formula  symmetry  functional  volume [Å³ per atom]
trigonal O6 Sr1 Te1 Zr1  #149  WC  14.7